Calculated properties

Formula; experiment; Theory; Remark; Result
trigonal Pr2O3(0001)/Ca4As2O(001) interface; -; r2SCAN+rVV10 with HSE06 band edges; 4f levels left out; "valence-band offset (Pr2O3 minus Ca4As2O) -2.84 eV; conduction-band offset (Pr2O3 minus Ca4As2O) 0.496 eV"
F-43m InAs(110) on Pm-3m Sr3BiN(110); -; r2SCAN+rVV10 with HSE06 band edges; -; "valence-band offset (InAs minus Sr3BiN) -1.06 eV; conduction-band offset (InAs minus Sr3BiN) -1.50 eV"
LaCuOS(001)/Ge(100) interface; -; r2SCAN+rVV10 with HSE06 band edges; -; "valence-band offset (LaCuOS minus Ge) -0.770 eV; conduction-band offset (LaCuOS minus Ge) 1.42 eV"
TlCl(110)/rhombohedral Al2O3(01-12) interface; -; r2SCAN+rVV10 with HSE06 band edges; -; "valence-band offset (TlCl minus Al2O3) 1.72 eV; conduction-band offset (TlCl minus Al2O3) -4.21 eV"
Xe(100)/rhombohedral BaTiO3(11-20) interface; -; r2SCAN+rVV10 with HSE06 band edges; -; "valence-band offset (Xe minus BaTiO3) -1.18 eV; conduction-band offset (Xe minus BaTiO3) 2.12 eV"
Fm-3m SrO(100) on R-3c Al2O3(11-23); -; r2SCAN+rVV10 with HSE06 band edges; -; "valence-band offset (SrO minus Al2O3) 0.538 eV; conduction-band offset (SrO minus Al2O3) -2.88 eV"
Pnma CaZrO3(010) on Fd-3m Si(110); -; r2SCAN+rVV10 with HSE06 band edges; -; "valence-band offset (CaZrO3 minus Si) -3.72 eV; conduction-band offset (CaZrO3 minus Si) 0.802 eV"
Ge(100)/t-ZrO2(001) interface; the interface of Ge with ZrO2: valence band offset = 3.36 eV (in size, XPS), conduction band offset = 1.79 eV (ZrO2's edge is the higher, film, oxide grown by PLD, XPS); r2SCAN+rVV10 with HSE06 band edges; -; "valence-band offset (Ge minus ZrO2) 4.58 eV; conduction-band offset (Ge minus ZrO2) -0.443 eV"